First-principles data

At the r²SCAN level, SiOxNy glass (N/(N+O) = 0.2) (remark: a learned potential made the glass) shows a calculated gap with tail states of 3.88 eV.

According to r2SCAN with HSE06's shift, Sn0.65In0.25Ga0.1O1.825 glass (remark: a learned potential made the glass) has a calculated Tauc gap of 2.25 eV and a refractive index at 633 nm of 2.081.

According to r2SCAN+rVV10, Hf0.63Sc0.37OxNy glass (N/(N+O) = 0.5) (remark: a learned potential made the glass) has a density of 7.966 g/cm³, a Young's modulus of 162 GPa, a mean coordination of the cations of 5.71, a mean bond length of 2.135 Å and a formation energy of -2.73 eV/atom.

According to HSE06, amorphous Al40.5Si36.5Mg15Y8 oxide (remark: a learned potential made the glass) has a calculated gap with tail states of 5.45 eV.

At the r2SCAN+rVV10 level, Hf0.68Lu0.22Al0.1O1.84 glass (remark: a learned potential made the glass) shows a density of 9.241 g/cm³, a Young's modulus of 148 GPa, a mean coordination of the cations of 6.31, a mean bond length of 2.122 Å and a formation energy of -3.72 eV/atom.

According to r²SCAN, Si0.94Ca0.06OxNy glass (N/(N+O) = 0.94) (remark: a learned potential made the glass) has a static dielectric constant of 8.80.

According to r2SCAN with HSE06's shift, amorphous Hf57Ti43 oxide (remark: a learned potential made the glass) has a calculated Tauc gap of 4.13 eV and a refractive index at 633 nm of 2.223.

At the r²SCAN level, Si0.45Y0.36Ta0.19O1.915 glass (remark: a learned potential made the glass) shows a calculated gap with tail states of 4.26 eV.

At the r2SCAN with HSE06's shift level, amorphous Ta73Ti27 oxide (remark: a learned potential made the glass) shows a calculated Tauc gap of 4.45 eV and a refractive index at 633 nm of 2.158.

At the r²SCAN level, Si0.55Al0.3B0.15OxNy glass (N/(N+O) = 0.47) (remark: a learned potential made the glass) shows a static dielectric constant of 6.99.

According to r²SCAN, Si0.5Y0.36Al0.14O1.75 glass (remark: a learned potential made the glass) has a formation energy of -3.26 eV/atom.

According to r2SCAN with HSE06's shift, Ti0.67Bi0.33O1.835 glass (remark: a learned potential made the glass) has a calculated Tauc gap of 3.74 eV and a refractive index at 633 nm of 2.427.

According to r2SCAN+rVV10, Si0.49Al0.17B0.17Ca0.17O1.66 glass (remark: a learned potential made the glass) has a mean bond length of 1.823 Å and a formation energy of -3.01 eV/atom.

At the r²SCAN level, Sb40Se52Te8 glass (remark: a learned potential made the glass) shows a static dielectric constant of 29.4.

According to r2SCAN+rVV10, amorphous Sb53Te47 (remark: a learned potential made the glass) has a density of 5.942 g/cm³, a Young's modulus of 23.0 GPa, a mean coordination of 2.76, a mean bond length of 2.905 Å and a formation energy of 0.0353 eV/atom.

At the r2SCAN+rVV10 level, amorphous Zr51Ti32La17 oxide (remark: a learned potential made the glass) shows a density of 5.240 g/cm³, a Young's modulus of 120 GPa, a mean coordination of the cations of 6.40, a mean bond length of 2.161 Å and a formation energy of -3.59 eV/atom.